compound, space group, system, functional, remark, result
BiBr (bismuth(I) bromide), "P-1, No. 2", "Ge on the Bi site (site 3 of 4), 1 of 16 replaced", rVV10, doubtful, substitution energy 1.0 eV
BBaCuSe3(100) surface, "C2/m, No. 12", 15.4 Å thin film, hybrid DFT (HSE06), "doubtful: the cells may differ in a second way, such as a distortion that only some of them made, so their differences needn't come from the stated change", electron affinity 3.1 eV
scandium iridium oxide (ScIrO4), "P2_1/c, No. 14", "(001)-oriented surface, 3.5 Å thin film", r2SCAN+rVV10, -, electron affinity 5.6 eV
Au2S3SeSnSr, "P1, No. 1", -, PET-MAD-S 1.6 (machine-learned potential), -, volume 27 Å³ per atom
GeSi2, "P6_3/mmc, No. 194", "neutral Si vacancy (next to 4 Si), 36-atom host supercell, Si-rich regime", DFT (r2SCAN), -, formation energy 3.8 eV
Ta2WO6, P42/mnm, -, v2-sregTM, -, density of states within about 0.4 eV of the Fermi level 0.312 states/eV per atom
YScRhPt, P4mm, -, PET-OMAD-S (machine-learned potential), -, volume 18 Å³ per atom
Zr2TiAl, Fm-3m, "(110) surface, 4.8 Å film", r2SCAN+D3(BJ)-ATM, -, surface energy 1.8 J/m²
Ti5AlPb2 intermetallic, "I4/mcm, No. 140", "(101)-oriented surface, 9.3 Å thin film", DFT (PBEsol), -, density of states within about 0.2 eV of the Fermi level 1.371 states/eV per atom
ordered NaSbSe0.5S1.5, "Pm, No. 6", -, CAM-B3LYP, doubtful: it includes the strain energy of another functional's geometry, energy of mixing from NaSbSe2 and NaSbS2 in the R-3m structure -23.45 meV/atom
Mg4IrNiIn2, P-6m2, -, DFT (r2SCAN), -, density of states within about 0.4 eV of the Fermi level 0.478 states/eV per atom
cesium rubidium manganese oxide (Cs2RbMnO4), "Imm2, No. 44", -, DFT (PBEsol), -, volume 22 Å³ per atom